{"compound": "wurtzite ZnO with 6.25% uncompensated vacancies on the oxygen sublattice", "system": "Zn48O45 supercell, zero stress", "method": "HSE06 on r2SCAN+rVV10 geometries", "remark": "this method missed its lab check", "calculated Eg (counting any defect levels) [eV]": 3.1}
{"compound": "gaseous InMe(hfac)⁻", "system": "anion of: (hexafluoroacetylacetonato)(methyl)indium", "method": "ωB97M-V//ωB97X-D3(BJ)", "lowest-energy spin multiplicity": 1}
{"compound": "dissociation of gaseous GaF2(NH2)⁻ into GaF2⁻ and NH2", "method": "ωB97M-V//ωB97X-D3(BJ)", "remark": "not checked against measurements", "dissociation energy at 0 K [eV]": 1.72}
{"compound": "e + CH2=CHCN → CH2CCN + H+ + 2e (dissociative ionization, gas phase)", "system": "parent molecule: acrylonitrile", "method": "PBE0-D3(BJ)//ωB97X-D3(BJ)", "minimum energy thermochemically required for the reaction at 0 K [eV]": 17.90}